Simulation summary

CrHfF6 (space group I4/mmm), spins alternating (101) planes / PBEsol+U / net spin moment: 0.00 μB/atom
TaFePd4 (space group Cmmm) / v2-sregTM / net spin moment: 0.00 μB/atom
Ti4NbCo5 (space group P4/mmm), -1.6% biaxial strain in the (100) plane / PBEsol (remark: doubtful) / net spin moment: 0.14 μB/atom
BiCoRh2 (space group I4/mmm), up-up-down magnetic order / HSE06 / net spin moment: 0.18 μB/atom
FeCo2Pt (space group P4/mmm) / r2SCAN-L / net spin moment: 1.65 μB/atom
manganese fluorotitanate (space group Fm-3m), (111) plane strained biaxially by -1.5% / HSE06 / net spin moment: 0.62 μB/atom
RuAl4Ni5 (space group P3m1) / HISS / net spin moment: 0.38 μB/atom
Rb2LiCrI6 (space group P-3m1) / MS0 / net spin moment: 0.30 μB/atom
PtCo5Al6 (space group Cmmm) / PBEsol / net spin moment: 0.12 μB/atom
AlCoNi (space group P3m1) / MS-B86bl / net spin moment: 0.73 μB/atom
Fe4Ni5Pt (space group Amm2) / HSE06 / net spin moment: 1.63 μB/atom
Au3Co3Mn2 (space group Pmmm) / LDA / net spin moment: 1.37 μB/atom
K3MnO7Si2 (space group P-1) / r2SCAN / net spin moment: 0.31 μB/atom
AlIr2V (space group Fm-3m) / MVS / net spin moment: 0.50 μB/atom
Br5ClCrCs2 (space group I4mm), ferromagnetic (101) sheets with alternating magnetization / HSE06 / net spin moment: 0.00 μB/atom
CuFe2Nb3 (space group P4/mmm) / LDA / net spin moment: 0.27 μB/atom
Al3Fe2Pt (space group P4/mmm) / PBEsol / net spin moment: 0.08 μB/atom
SrCaFePbO6 (space group F-43m) / PBEsol / net spin moment: 0.34 μB/atom
Mo3Se4 (space group R-3m) / HSE06 (remark: not the ground state) / net spin moment: 1.14 μB/atom
Ir3Mn2Zn (space group P4/mmm) / PBEsol (remark: not the ground state) / net spin moment: 0.23 μB/atom
AuFeGa2Rh4 (space group P4/mmm) / PBEsol / net spin moment: 0.56 μB/atom
Ba2IrO6Sc (space group I4/mmm) / HSE06 / net spin moment: 0.20 μB/atom
FeMn5Ni8Pt2 (space group P-1), (001) plane strained biaxially by -3% / r2SCAN / net spin moment: 1.77 μB/atom
Cu2FeNi9 (space group P4/mmm) / PBEsol / net spin moment: 0.61 μB/atom